Calculated properties

otherwise H-covered Si(001) with a (2×1) reconstruction, reaction P(SiH3)3(g) → P(SiH3)2* + SiH3* (dissociative adsorption) at the two atoms of one dimer (bare Si and bare Si), 2.36 nm² surface cell by transition-state theory on rev-vdW-DF2//r2SCAN+rVV10 (remark: r2SCAN+rVV10 missed its lab check on barriers) → base-10 logarithm of the per-site rate (s⁻¹, per free site) of barrier crossing from the gas at 1 Torr and 1000 °C 4.2, log10[k(400 °C)/s⁻¹], starting from the adsorbed state 10.8, log10[k(600 °C)/s⁻¹], starting from the adsorbed state 11.2, log10[k(800 °C)/s⁻¹], starting from the adsorbed state 11.5, log10[k(1000 °C)/s⁻¹], starting from the adsorbed state 11.7